Calculated properties

| Formula | Space group | System | Method | Remark | Result |
|---|---|---|---|---|---|
| C3H5NTe2 | P-1 | - | r2SCAN | - | theoretical electronic band gap 2.16 eV |
| Ni5Pt3Ge3Si5 | Cm | - | LDA | - | electronic density of states near the Fermi level (within about 0.4 eV) 0.321 states/eV per atom |
| MoHf2SiC4 | P3m1 | P3m1 site ordering, fraction of unlike pairs = 20% | HSE06 | - | electronic density of states near the Fermi level (within about 0.4 eV) 0.252 states/eV per atom |
| ordered Sr0.5Ca1.5IrAgN | Pmna | - | LDA | doubtful: it includes the strain energy of another functional's geometry | formation energy from the elements -0.76 eV/atom |
| PbGe2SSe2 | Imm2 | - | r2SCAN | - | V/N 25.0 Å³/atom |
| Nb3WPt8 | Immm | - | AM05 | doubtful: it includes the strain energy of another functional's geometry | formation energy from the elements -0.56 eV/atom |
| Cr2U | Fd-3m | - | PBEsol | doubtful: the cell is unstable against strain in DFT | elastic tensor component C11 217.0 GPa; elastic tensor component C12 191.3 GPa; elastic tensor component C44 -32.24 GPa |
| VNbLaSi2C | P4/mmm | - | BLYP | - | electronic density of states near the Fermi level (within about 0.4 eV) 0.600 states/eV per atom |
| Cu3Ag3P2S8 | P1 | - | MS0 | doubtful: it includes the strain energy of another functional's geometry | formation energy from the elements -0.21 eV/atom |
| Al6CuRu3 | P3m1 | - | r2SCAN | - | ρ_calc 5.750 g/cc; average nearest-neighbor distance 2.490 Å; cell parameter a 4.177 Å; lattice parameter c 10.10 Å; average of the 11 shortest interatomic distances from the Ru site 2.637 Å |
| Pt2VHfSe8 | P2/m | ↑↓↑↓ spin stacking of (100) planes | HSE06+D3(BJ) | - | magnetic moment 0.00 Bohr magnetons per atom |
| TaPd4 | I4/m | - | PBEsol | - | formation energy from the elements -0.42 eV/atom |